## ZrTi4Pt3Si8 (#6), Pd_Pt (site 2 of 3), site fraction 1/6
LDA results
remark: doubtful: it includes the strain energy of another functional's geometry
energy of substitution: 0.16 eV

## Ca2PdPt5Al4 (Cmmm)
r2SCAN results
remark: doubtful
near-Fermi-level density of states (DOS, window half-width ≈ 0.4 eV): 0.251 states/eV per atom

## ordered BiSbS1.5Se1.5, Si_Sb (6-fold site) in a sheet, site fraction 1/12
LDA results
remark: doubtful
total spin moment ms of the cell: 0.000 μ_B
maximum atom-resolved spin moment: 0.000 μ_B

## Fe2Ni12AlGa (I4/mmm)
SOGGA11 results
calculated electronic band gap: 0.00 eV

## ordered Sc0.5Al0.5N (#156), In_Al (site 1 of 2), site fraction 1/8
PBEsol results
energy of substitution: 2.81 eV

## AuAl (010) surface (#62), thickness t = 7.0 Å
r2SCAN+SOC results
calculated electronic band gap: 0.00 eV
lab value: bulk AuAl (phase not stated): band gap = 0 eV (metallic, no gap)

## ordered Hf0.5Ti0.5GeO4 (#3), V_O^{0} (site 3 of 4), 24 atoms/cell
HSE06 results
calculated largest energy gap near the Fermi level: 3.198 eV
calculated gap between the highest occupied and lowest unoccupied levels: 3.198 eV

## Cs3GaP2 (#14), Si_Ga (site 1 of 2), site fraction 1/8
r2SCAN results
energy of substitution: 0.53 eV

## CuInGa4O8 (#216), V_O^{0} (next to 3 Ga and 1 In), 28 atoms/cell
r2SCAN results
mean radial displacement of the defect's first coordination shell (positive outward): -0.047 Å
maximum host-atom displacement: 0.450 Å

## RhCu5Al6 (#65)
PBEsol results
volume: 12.9 Å³ per atom

## BaPt3 (#166)
PBEsol results
volume: 24.0 Å³ per atom

## Pt4CuGa (#12)
SevenNet-0 (machine-learned potential) results
volume: 14.8 Å³ per atom